* Mg1 Rh2 Y2 (Immm), at 6 GPa: r2SCAN lowest zone-center optical phonon frequency (negative if imaginary) 117.8 cm⁻¹
* Ag1 Au1 In2 Zr8 (C2/m), +3% biaxial strain in the (001) plane: PBEsol lowest zone-center optical phonon frequency (negative if imaginary) 65.90 cm⁻¹
* Cd3 Hg1 Te6 Zn2 (Cm): WC (remark: doubtful: it includes the strain energy of another functional's geometry) ΔE_f -0.33 eV atom⁻¹
* C1 Ga1 V2 (R3m): vdW-DF2 V/N 12.7 Å3/atom
* InAsS (P21/m), +1.6% uniaxial strain along [100]: LDA (remark: without LO-TO splitting) highest phonon wavenumber at q = 0 (without LO–TO splitting) 283 cm⁻¹
* As1 Gd5 Sb4 (I4/mmm), on the lattice of Y5AsSb4: PBEsol average nearest-neighbor distance 2.980 angstrom, average distance from the Gd site to its 6 nearest neighbors 3.027 angstrom
* Pb5 S2 Se3 (I4/mmm): BEEF-vdW ΔE_f -0.61 eV atom⁻¹
* K1 Li2 Na1 Se2 (P4mm): r2SCAN+D3(BJ) ΔE_f -1.40 eV atom⁻¹
* Ge1 Ti3 (I4/mmm): PBEsol lowest zone-center optical phonon frequency (negative if imaginary) 175.4 cm⁻¹, ρ_ph(300 K) in the ab plane 43.08 μΩ cm, phonon-induced electrical resistivity in the c direction at room temperature 63.00 μΩ cm, e-ph coupling constant 0.522, electron MFP at room temperature 2.767 nm
* Li1 S1 Te1 Y1 (R3̄m): PBEsol V/N 24.2 Å3/atom
* Ir1 Si2 (Fm3̄m): revTPSS density of states within about 0.2 eV of the Fermi energy 0.326 states/eV per atom, ⟨v_F⟩ 8.113 10⁵ m/s
* As3 Ca2 N8 P1 (P1): PBEsol V/N 13.2 Å3/atom